PET-OMAD-S (machine-learned potential) predicts that ordered In0.75Al0.25P in P3m1 has an elastic constant C44 of 27.29 GPa, a Poisson's ratio (Hill average) of 0.300, a Vickers hardness (empirical estimate) of 4.817 GPa, a longitudinal speed of sound in a polycrystal of 5.114 km/s, a transverse speed of sound in a polycrystal of 2.735 km/s and an elastic Debye temperature of 314.8 K. SCAN gives MgAgAs-type LuAuSn a formation energy of -1.06 eV per atom.